DFT results

crystal	system	theory	remark	result
the reaction Ni(Me-amd)2* → Ni(Me-amd)* + Me-amd* on Ni(111)	Me-amd: N,N'-dimethylacetamidinate	harmonic transition-state theory on optB88-vdW//rev-vdW-DF2	the same calculation in rev-vdW-DF2 missed its lab check on barriers; the barrier may be too low, as DFT didn't follow the whole path	200 °C forward rate constant, log10(k/s⁻¹) 6.5; 300 °C forward rate constant, log10(k/s⁻¹) 8.1; 400 °C forward rate constant, log10(k/s⁻¹) 9.2; log₁₀(k_−1/s⁻¹), reverse step, per site with θ = 1 for each reacting adsorbate, T = 300 °C 6.6; log10 of the reaction probability per gas-surface collision at 300 °C 0.0
bare WC(0001), ending in W	ordered monolayer of the amine C18H39N (R-NH2 → RNH2*, R = octadecyl), 3.9 molecules/nm², 2 per cell	BEEF-vdW on rev-vdW-DF2 geometries	this kind of calculation missed its lab check; such changes were mostly too negative	ΔΦ -2.50 eV
unsupported monolayer h-BN	recoil ejection of B from the surface, 4.06 nm² cell at 0 K, topmost B with 3 B-N bonds to the surface, kick at 50° from the outward normal and a random open azimuth	r²SCAN molecular dynamics	it probably has to squeeze past another atom; from the kinematics of one elastic head-on hit from behind, so not a sputtering threshold	minimum He ion energy needed to transfer the threshold recoil energy 25.3 eV; minimum Ne ion energy needed to transfer the threshold recoil energy 21.9 eV; minimum Ar ion energy needed to transfer the threshold recoil energy 29.7 eV; minimum Kr ion energy needed to transfer the threshold recoil energy 49.2 eV; minimum Xe ion energy needed to transfer the threshold recoil energy 70.9 eV; electron beam energy at the knock-on threshold 90.2 keV
gaseous SnH3(hmds)⁻	doublet, anion of: (bis(trimethylsilyl)amido)trihydridotin	ωB97X-D3(BJ)	-	zero point energy (ZPE) 6.718 eV
amorphous indium zinc oxide with an atomic In:Zn ratio of 2:1	O atom (neighbours In at 2.04 Å (which has 5 O), In at 2.09 Å (6 O), In at 2.12 Å (5 O)), defect-free quenched model 3 in its rearranged, lower-energy state, convolved with a 1 eV broadening function, energy axis calibrated on the observed ZnO peak	r²SCAN with half a core hole	not checked against measurements; a learned potential made the glass	oxygen K-edge photoabsorption cross section at peak 1 of 3 1.13 Mb; cross section at the 2nd of 3 maxima in the O K-edge NEXAFS 0.68 Mb; σ$_{abs}$ at the 3rd of 3 O K-edge peaks 0.79 Mb
gas-phase dissociation TeH(OtBu) → TeH + OtBu	-	B2GP-PLYP-D3(BJ)//ωB97X-D3(BJ)	not checked against measurements	BDE at 0 K 2.13 eV
homogeneous gas-phase protolytic reaction between AlCl3 and HBr producing AlBrCl2 and HCl	-	ωB97X-D3(BJ)	-	length of the newly formed Al–Br bond in the first product 2.22 Å; Mayer bond index for the Al-Br bond formed in the first product 1.27; q_Al (Hirshfeld, product 1) 0.51 e; H-Cl bond length in the second product (bond formed by the reaction) 1.28 Å; MBO of the newly formed H–Cl bond in product 2 0.99
amorphous indium gallium oxide with an atomic In:Ga ratio of 1:2	O atom (bonded to 2 In and 1 Ga; 3.08 Å from the defect) at an O vacancy with one H 3.6 Å away (charge -1; as H on metal; the missing O was bonded to 1 In and 2 Ga; the metals nearest to the vacant site are In at 1.5 Å, Ga at 1.7 Å, In at 2.5 Å, Ga at 3.0 Å and Ga at 3.3 Å)	HSE06 on r²SCAN geometries	such values missed their lab check; a learned potential made the glass; metals trap two of the electrons, and in HSE06 such forms are almost never as stable as charge +1	¹⁷O quadrupolar coupling constant C_Q 5.96 MHz